DFT results

gaseous Ta(NtBu)F3⁺, doublet, cation of: (tert-butylimido)trifluorotantalum | ωB97X-D3(BJ) | zero-point energy: 3.606 eV
gaseous P(SiH3), name: (silyl)phosphorus | ωB97X-D3(BJ) | zero-point energy: 0.684 eV | lowest harmonic wavenumber: 473 cm-1 | highest harmonic wavenumber: 2241 cm-1
gaseous Ni(NH2)2⁺, doublet, cation of: diamidonickel | ωB97X-D3(BJ) (remark: a ground state's spin is unsure) | zero-point energy: 1.343 eV | lowest harmonic wavenumber: 94 cm-1 | highest harmonic wavenumber: 3597 cm-1
gaseous MoH2F3, name: trifluorodihydridomolybdenum | ωB97X-D3(BJ) | zero-point energy: 0.565 eV | highest harmonic wavenumber: 2128 cm-1
gaseous CoO(OH)2⁺, triplet, rearranged, cation of: dihydroxooxocobalt | ωB97X-D3(BJ) | zero-point energy: 0.818 eV | lowest harmonic wavenumber: 80 cm-1 | highest harmonic wavenumber: 3860 cm-1
gaseous Ta(NtBu)(NEtMe)⁺, doublet, rearranged, cation of: (tert-butylimido)(ethylmethylamido)tantalum | ωB97X-D3(BJ) | zero-point energy: 6.511 eV
gaseous SeOF⁺, singlet, cation of: fluorooxoselenium | ωB97X-D3(BJ) | zero-point energy: 0.144 eV
gaseous Si(O)H(OH)⁺, doublet, cation of: hydrido(hydroxo)oxosilicon | ωB97X-D3(BJ) | zero-point energy: 0.679 eV | lowest harmonic wavenumber: 269 cm-1 | highest harmonic wavenumber: 3831 cm-1
gaseous SiMe(OH), name: hydroxo(methyl)silicon | ωB97X-D3(BJ) | zero-point energy: 1.367 eV | lowest harmonic wavenumber: 60 cm-1 | highest harmonic wavenumber: 3898 cm-1
gaseous SnCl3(NEtMe), name: trichloro(ethylmethylamido)tin | ωB97X-D3(BJ) | zero-point energy: 3.135 eV
gaseous GeBrI, name: bromoiodogermylene | ωB97X-D3(BJ) | zero-point energy: 0.040 eV
gaseous Si(OH)(OMe)3⁺, doublet, cation of: hydroxytrimethoxysilane | ωB97X-D3(BJ) | zero-point energy: 3.828 eV